Calculated properties

CeK₂I₆ (space group No. 148) was studied in HSE06, where its theoretical band gap energy Eg of the free-standing monolayer equals 2.11 eV.
Within r²SCAN+rVV10, the (010) facet of La₆SiP₄ (space group No. 63) (terminated by 2 La over La) is found to have a surface relaxation Δz of the outer La atoms (relative to the slab center, outward positive) of -0.16 Å.
The point defect Si_B in YBS₃O₁₂ (space group No. 15) was studied in r²SCAN with HSE06 band edges, where its transition level (1+/1−) above Ev equals 4.18 eV and its transition level (1+/1−) below Ec equals 3.39 eV.
The (100) facet of Pd₃RuLa₂Ge₄ (space group No. 115) (terminated by LaPd₂Ge₂ over LaRuPdGe₂) was studied in r2SCAN, where its work function Φ equals 3.91 eV.
Mg vacancy in BaMgTe2 (space group Pnma) (in the growth that favours it most) was studied in r²SCAN+rVV10 with HSE06 band edges, where its ΔHf (EF = E_VBM + Eg/2) equals -0.03 eV.
Within r²SCAN+U, the (101̄0) facet of 2H-silver cobalt oxide (terminated by AgO₂ over 2 Co, from the bulk band edges) is found to have an electron affinity χ of 4.17 eV.
Within r2SCAN, the (111) facet of L12 Ir₃Ti (terminated by Ir3Ti over Ir3Ti) is found to have a surface relaxation Δz of the outer Ir atoms (relative to the slab center, outward positive) of -0.06 Å and a surface relaxation Δz of the outer Ti atoms (relative to the slab center, outward positive) of -0.10 Å.
In2Te (space group P-3m1) was studied in r²SCAN+rVV10, where its volume equals 30.1 A^3/atom.
Within HSE06, argon interstitial migration in orthorhombic yttrium trifluoride (q = 0) (remark: In r2SCAN another form that isn't compact lies up to 0.2 eV below the one that the barrier counts from) is found to have a migration energy (Em) parallel to [0 1 0] of 0.31 eV.
The point defect Sc_W in orthorhombic scandium tungstate (8d site (0.14, 0.4, 0.38)) was studied in r²SCAN with HSE06 band edges (remark: further charges may be stable), where its transition level (1−/3−) above Ev equals 3.23 eV and its transition level (1−/3−) below Ec equals 2.52 eV.
Cl on O's site in Li2Mg2(SO4)3 (space group Pbcn) (site 8d at 0.06 0.45 0.64, in the growth that favours it most) was studied in r²SCAN with HSE06 band edges, where its ΔHf (EF = E_VBM + Eg/2) equals 2.02 eV.
Within r2SCAN, the (100) facet of TaRhO₄ (space group No. 109) (terminated by O over RhTaO₂, from the bulk band edges) is found to have an ionisation energy of 6.46 eV.
Within r²SCAN+rVV10, the (110) facet of Cd₃HgSe₄ (space group No. 215) (terminated by Cd₂Se₂ over HgCdSe₂, from the bulk band edges) is found to have an ionisation energy of 5.81 eV.
Within HSE06, the (110) facet of ZnHgSe₂ (space group No. 33) (terminated by Hg over Se, from the bulk band edges) is found to have an electron affinity χ of 4.90 eV.
A neutral C vacancy in TmNiC2 (space group Amm2) (C-rich) was studied in r2SCAN, where its ΔEf without atomic relaxation equals 2.17 eV and its ΔM_tot (excluding 4f moments) equals 0.0 μB.
Within r²SCAN with HSE06 band edges, the point defect Sr_Ag in AgBaP₃O₉ (space group No. 19) (at the allowed chemical potentials that minimize its formation energy) (remark: further charges may be stable) is found to have a ΔHf (EF = E_VBM + Eg/2) of 1.77 eV.
Within HSE06, the point defect Cuᵢ in alpha-aluminum oxide (space group No. 167) (remark: the host may rearrange around Cu_i(-1)) is found to have a metastable acceptor level (0/1−) above Ev of 6.76 eV and a metastable acceptor level (0/1−) below Ec of 1.34 eV.
Within r²SCAN with HSE06 band edges, hexagonal lithium peroxide (space group No. 194) (remark: only lower bounds) is found to have a p-type Fermi-level pinning energy relative to the valence band maximum of -0.69 eV and a depth of the n-type pinning level below EC of 2.21 eV.
Interstitial Au in AgAuO2 (space group P21/c) was studied in r²SCAN with HSE06 band edges (remark: further charges may be stable), where its donor level (1+/0) above Ev equals 1.73 eV and its donor level (1+/0) below Ec equals 0.08 eV.
The point defect Mg_Nd in Nd₄Na₅Si₄O₁₆F (space group No. 82) was studied in r²SCAN with HSE06 band edges (remark: further charges may be stable; 4f levels left out), where its acceptor level (0/1−) above Ev equals 1.91 eV and its acceptor level (0/1−) below Ec equals 4.41 eV.
Within r2SCAN, copper dissolved at low concentration in eta-Sn₄Au (space group No. 68) (remark: it replaces Au; with a chemical potential of -0.29 eV for the replaced atom) is found to have an enthalpy of dissolution of the solute from its elemental form of 0.25 eV.
Bi vacancy in Bi2W2O9 (space group Pbcn) was studied in r²SCAN with HSE06 band edges (remark: further charges may be stable), where its triple donor level (3+/2+) above Ev equals 0.56 eV, its triple donor level (3+/2+) below Ec equals 3.00 eV, its double donor level (2+/1+) above Ev equals 0.90 eV, its double donor level (2+/1+) below Ec equals 2.67 eV, its transition level (1+/3−) above Ev equals 1.29 eV and its transition level (1+/3−) below Ec equals 2.28 eV.
Within r2SCAN, the (101̄1) facet of RhFeTi₂Sb₂ (space group No. 160) (terminated by a half layer of Rh over Sb and, on the other side, terminated by a half layer of Rh over Ti) is found to have a mean surface excess energy per unit area of 1.82 J/m2 and a mean tensile surface stress τ (in-plane average) of 1.4 N/m.
Within HSE06, the (010) facet of HgAgPS₄ (space group No. 7) (terminated by S over HgS, from the bulk band edges) is found to have an ionisation energy of 6.52 eV.